Computed values

At the r2SCAN ΔSCF level, a Zn atom (neighbours O at 1.90, 1.91 and 1.99 Å; nearest metal Zn at 2.94 Å; 2.82 Å from the defect) at interstitial H (charge +1; as a hydroxyl; nearest metals Zn at 2.4 Å, Ga at 2.6 Å, Ga at 2.6 Å, Zn at 2.8 Å and Zn at 2.8 Å) in amorphous Ga-Zn-O with Ga:Zn = 5:1 (remark: not checked against measurements; a learned potential made the glass; without the cell's charged background, about 0.2 eV higher per unit of positive charge) shows a XPS chemical shift ΔE_b of the Zn 2p level relative to its mean in the defect-free film of 0.62 eV.